Simulation summary

[LDA] monoclinic GeSSe [Pc, monoclinic] (remark: doubtful: it includes the strain energy of another functional's geometry): total-energy difference E − E(ordered I212121) = 1.450 meV per atom
[Stillinger-Weber (force field)] Cd2SSe [C2]: total-energy difference E − E(ordered I212121) = 0.535 meV per atom
[LDA] zincblende Si0.5Ge0.5: total-energy difference E − E(ordered I212121) = 11.04 meV per atom
[LDA] monoclinic SnSSe [Cc, monoclinic] (remark: doubtful: it includes the strain energy of another functional's geometry): total-energy difference E − E(ordered I212121) = -0.411 meV per atom